Simulation summary

When the etch step (*Si)2(*SiI)SiI → the surface without it + SiI2(g) (SiI2 leaving, with its neighbour's I; once the site has reacted with 1 I2) on unpassivated Si(100) surface, p(2×2) reconstruction with buckled dimers (surface unit cell of 1.18 nm²) is calculated with r2SCAN+rVV10 (remark: this method missed its lab check on barriers; for the first to leave a perfect terrace; it's only for a move to another site; the saddle may be that of another motion), the kinetic barrier is 3.08 eV, the reverse reaction barrier with an intermediate as the initial state is 0.54 eV and the effective barrier including desorption, defined as the largest rise from any state to a later state is 5.69 eV.
We ran optB88-vdW//r2SCAN+rVV10 on the reaction Ru(chd)(CO)3 → Ru(chd)(CO)2* + CO (Ru(chd)(CO)3 = tricarbonyl(1,3-cyclohexadiene)ruthenium) on model SiOCH: methylated a-SiO2, 2.8 Si-CH3 nm⁻², 1.4 OH nm⁻² (1.45 nm² surface unit cell) (remark: r2SCAN+rVV10 missed its lab check on barriers; one patch of a glass that a learned potential made; the slab may have a lower form) and found that its reaction barrier from the adsorbed state is 1.51 eV and its transition-state level, with the zero of energy at the separated reactants is 0.67 eV.